Calculated properties

## the aqueous equilibrium [In(SO4)(H2O)5]⁺ + SO4²⁻ ⇌ [In(SO4)2(H2O)4]⁻ + H2O, ligand, in any protonation state: sulfate
PBE0-D3(BJ)/SMD//B3LYP-D4 with 12 explicit outer waters results
remark: the same calculation in ωB97M-V/SMD missed its lab check; the method's mean absolute error on like measurements is 2.2 log units
log10 of the association constant at 25 °C: 1.6

## bare tungsten(110), MoCl5 adsorbed on a full inhibitor layer of 2,2,6,6-tetramethyl-3,5-heptanedione (enol) (bound by Hthd → C11H19O2* + ½ H2; 1.3 per nm²), A = 1.48 nm², P = 10 Pa
transition-state theory on optB88-vdW//r2SCAN+rVV10 results
remark: not checked against measurements; with estimated vibrations
common logarithm of the fraction of sites occupied by the intact molecule at equilibrium at 400 °C, disregarding reactions: 0.0

## c-In2O3, Cl_i migration, path: the lowest for long-range travel, charge +1
r²SCAN results
remark: a rival form or path lies close; not checked against measurements
activation volume for migration (positive when the barrier increases with pressure): 0.6 Å³
strain derivative of the migration barrier for biaxial strain in the (001) plane (tensile positive), minimum over orientations: -76 meV/%
dE_m/dε for in-plane biaxial strain, (001) plane (ε > 0 in tension, max. over orientations): 91 meV/%
min. dE_m/dε over orientations (uniaxial stress ∥ [110], tensile ε > 0): -70 meV/%
upper limit over orientations of the slope of hopping barrier versus tensile strain, uniaxial loading along [110]: 62 meV/%

## amorphous InGaZnO4 of low density (4.75 g/cm³), O atom (bonded to 2 In and 1 Ga; 3.57 Å from the defect) at an O vacancy holding two H (charge +2; as one H on metal and a hydroxyl; the missing O was bonded to 1 In, 1 Ga and 1 Zn; nearest metals Ga at 1.8 Å, In at 2.1 Å, Zn at 2.6 Å, Ga at 3.1 Å and Zn at 3.8 Å)
HSE06 on r2SCAN geometries results
remark: such values missed their lab check; a learned potential made the glass
nuclear quadrupole coupling constant C_Q of ¹⁷O: 6.25 MHz